{"formula": "clean tungsten (110) surface", "case": "reaction MoOF4 → MoOF3* + F*, 1.13 nm² cell", "xc": "rev-vdW-DF2//r2SCAN+rVV10", "remark": "r2SCAN+rVV10 missed its lab check on barriers; a lower path may exist; other bonds change too", "transition-state energy (relative to the separated reactants) [eV]": -3.50}
{"formula": "bare Cu(111)", "case": "reaction C5H7O2* + H2 → Hacac + H* at a full inhibitor layer of acetylacetone (enol) (bound by Hacac → C5H7O2* + ½ H2; 2.7 per nm²), 1.48 nm² cell", "xc": "r2SCAN+rVV10", "remark": "this method missed its lab check on layers' densities and losses", "transition-state energy (relative to the separated reactants) [eV]": 0.47, "largest barrier from a minimum on the path itself [eV]": 0.45, "reaction energy (from the separated reactants to the adsorbed products) [eV]": -0.01, "reaction energy (from the separated reactants to the separated products) [eV]": 0.60, "desorption energy of the gaseous product [eV]": 0.60}
{"formula": "SiO2 (amorphous, dried, strained exposed Si, 1.4 free OH/nm²)", "case": "reaction [C6H5N]H* + MoO2Cl2 → [C6H5N]MoO2Cl* + HCl at a full inhibitor layer of aniline (bound by aniline → C6H6N* + H*; 1.4 per nm²), less one molecule per cell,, 1.45 nm² cell", "xc": "optB88-vdW//r2SCAN+rVV10", "remark": "not checked against measurements; one patch of a glass that a learned potential made; the slab has a lower form", "transition-state energy (relative to the separated reactants) [eV]": 0.52, "activation barrier (from the adsorbed state) [eV]": 1.43, "reaction energy (from the separated reactants to the adsorbed products) [eV]": -0.10, "reaction energy (from the separated reactants to the separated products) [eV]": 0.37}
{"formula": "a-Si3N4 surface bearing 4.3 NH2 groups and 4.3 NH groups per nm²", "case": "reaction N-H* + Ru(tmm)(CO)3 → N-Ru(CO)3(tmm·H)* (Ru(tmm)(CO)3 = tricarbonyl(trimethylenemethane)ruthenium) at a full inhibitor layer of benzenethiol (bound by PhSH + NH2* → C6H5S* + NH3; 3.4 per nm²), less one molecule per cell,, 1.16 nm² cell", "xc": "HSE06-D3(BJ)//r2SCAN+rVV10", "remark": "not checked against measurements; its edge-sharing tetrahedra may be unusually reactive; one patch of a glass that a learned potential made; the slab has a lower form", "transition-state energy (relative to the separated reactants) [eV]": 1.00, "activation barrier (from the adsorbed state) [eV]": 1.58, "shift of the transition-state energy by the inhibitor (inhibited less uninhibited surface, each at its best site) [eV]": 0.65, "reaction energy (from the separated reactants to the adsorbed products) [eV]": 0.22}
{"formula": "clean ruthenium (0001) surface", "case": "reaction [C4H11O3P]* + Ru(chd)(CO)3 → [C4H11O3P]Ru(chd)(CO)2* + CO (Ru(chd)(CO)3 = tricarbonyl(1,3-cyclohexadiene)ruthenium) at a full inhibitor layer of butylphosphonic acid (bound by BuPO3H2 → PC4H10O3* + ½ H2; 5.7 per nm²), 1.57 nm² cell", "xc": "rev-vdW-DF2//r2SCAN+rVV10", "remark": "not checked against measurements; from a constrained structure, not a true saddle; the reference layer relaxed to a lower form", "transition-state energy (relative to the separated reactants) [eV]": 7.51, "activation barrier (from the adsorbed state) [eV]": 7.92}
{"formula": "OH-terminated amorphous Al2O3 (7.2 OH nm⁻²)", "case": "reaction [C2H5O]* + Ru(tmm)(CO)3 → [C2H5O]Ru(tmm)(CO)2* + CO (Ru(tmm)(CO)3 = tricarbonyl(trimethylenemethane)ruthenium) at a full inhibitor layer of ethanol (bound by EtOH + OH* → C2H5O* + H2O; 5.4 per nm²), less one molecule per cell,, 1.11 nm² cell", "xc": "rev-vdW-DF2//r2SCAN+rVV10", "remark": "not checked against measurements; a spectator ligand has slipped on or left its metal; from a constrained structure, not a true saddle; one patch of a glass that a learned potential made; the slab has a lower form; the true top may be higher", "transition-state energy (relative to the separated reactants) [eV]": 1.71, "activation barrier (from the adsorbed state) [eV]": 2.37}
{"formula": "OH-terminated amorphous HfO2 (6.7 OH nm⁻²)", "case": "reaction O-H* + Hf(NEtMe)4 → O-Hf(NEtMe)3* + HNEtMe (Hf(NEtMe)4 = tetrakis(ethylmethylamido)hafnium) at a full inhibitor layer of butanethiol (bound by BuSH + OH* → C4H9S* + H2O; 3.3 per nm²), less one molecule per cell,, 1.19 nm² cell", "xc": "rev-vdW-DF2//r2SCAN+rVV10", "remark": "not checked against measurements; one patch of a glass that a learned potential made", "transition-state energy (relative to the separated reactants) [eV]": -0.75, "activation barrier (from the adsorbed state) [eV]": 0.27, "shift of the transition-state energy by the inhibitor (inhibited less uninhibited surface, each at its best site) [eV]": 1.01, "reaction energy (from the separated reactants to the adsorbed products) [eV]": -1.39, "reaction energy (from the separated reactants to the separated products) [eV]": -1.26}
{"formula": "AlN in the amorphous state", "case": "reaction Al-N + NH3 → Al-NH2 + H-N of one molecule with one Al-N bond, lowest found in a search over such bonds", "xc": "r2SCAN+rVV10", "remark": "barely checked against measurements; a learned potential made the glass; probably about 0.2 eV too low, to judge by coupled cluster on molecules; the search is unsure in glasses with a metal; the molecule may have easier ways to react; the attacked bond doesn't fully break", "transition-state energy (relative to the free gas and the empty glass) [eV]": 0.01}